crystal	space group	system	theory	remark	formation enthalpy [eV]
ordered GaTe₀.₅S₀.₅	-	neutral S-on-Te antisite in a sheet, 32-atom supercell, elemental reference states	DFT-HSE06	doubtful: it includes the strain energy of another functional's geometry	-0.58
TaSn3S2Se6	P3m1	neutral Ta vacancy, 48-atom cell, from the pure elements	TM	doubtful: it includes the strain energy of another functional's geometry	2.58